{"formula": "Bi2Sn2Te5 (bismuth tin telluride)", "sg": "P-3m1, #164", "case": "scheme: MBD-FI, parts: layers", "xc": "HSE06+MBD-FI (on r2SCAN+rVV10's structures)", "E_exf (HSE06+MBD-FI) [meV/Å²]": 14.2}
{"formula": "InGeSe", "sg": "R-3m, #166", "case": "scheme: MBD-FI, parts: layers", "xc": "HSE06+MBD-FI (on r2SCAN+rVV10's structures)", "E_exf (HSE06+MBD-FI) [meV/Å²]": 11.7}
{"formula": "ZrSI", "sg": "Pmmn", "case": "scheme: MBD-FI, parts: layers", "xc": "HSE06+MBD-FI (on r2SCAN+rVV10's structures)", "E_exf (HSE06+MBD-FI) [meV/Å²]": 14.2}
{"formula": "InSbSe", "sg": "Pm", "case": "scheme: MBD-FI, parts: layers", "xc": "HSE06+MBD-FI (on r2SCAN+rVV10's structures)", "E_exf (HSE06+MBD-FI) [meV/Å²]": 13.4}
{"formula": "HfMo2O8", "sg": "P-31c", "case": "scheme: MBD-FI, parts: layers", "xc": "HSE06+MBD-FI (on r2SCAN+D4's structures)", "E_exf (HSE06+MBD-FI) [meV/Å²]": 28.4}
{"formula": "CrTiTe4 (chromium titanium telluride)", "sg": "C2/m, #12", "case": "scheme: MBD-FI, parts: layers", "xc": "HSE06+MBD-FI (on r2SCAN+rVV10's structures)", "E_exf (HSE06+MBD-FI) [meV/Å²]": 19.83}
{"formula": "InSbSe3", "sg": "Cmc2_1, #36", "case": "scheme: MBD-FI, parts: layers", "xc": "HSE06+MBD-FI", "E_exf (HSE06+MBD-FI) [meV/Å²]": 12.0}
{"formula": "2H-NbSe2", "case": "scheme: MBD-FI, parts: layers", "xc": "HSE06+MBD-FI (on r2SCAN+rVV10's structures)", "E_exf (HSE06+MBD-FI) [meV/Å²]": 21.61}
{"formula": "In2SiS3", "sg": "P-1, #2", "case": "scheme: MBD-FI, parts: layers", "xc": "HSE06+MBD-FI (on r2SCAN+rVV10's structures)", "E_exf (HSE06+MBD-FI) [meV/Å²]": 20.3}
{"formula": "MoO2Br2", "sg": "Cc, #9", "case": "scheme: MBD-FI, parts: layers", "xc": "HSE06+MBD-FI (on r2SCAN+D4's structures)", "E_exf (HSE06+MBD-FI) [meV/Å²]": 10.4}
{"formula": "β-GaS", "case": "scheme: MBD-FI, parts: layers", "xc": "HSE06+MBD-FI (on r2SCAN+rVV10's structures, with its gain from restacking)", "E_exf (HSE06+MBD-FI) [meV/Å²]": 12.6}